{"compound": "a Se vacancy with added F near the interface of amorphous HfO2 on monolayer WSe2", "system": "1.6 Å into the monolayer WSe2 from interface 1", "method": "HSE06+D3(BJ)", "remark": "one site in one model; includes a wider rearrangement of the stack; its depth differs with its charge; not checked against measurements", "binding energy with respect to atomic F (positive = exothermic binding), q = -1 → -1 [eV]": 5.50, "binding energy with respect to atomic F (positive = exothermic binding), q = -2 → -2 [eV]": 5.92, "binding energy (positive if bound) relative to a free F atom (Fermi level at mid-gap of monolayer WSe2) [eV]": 5.25, "binding energy (positive if bound) relative to a free F atom (Fermi level at the CBM of monolayer WSe2) [eV]": 5.92}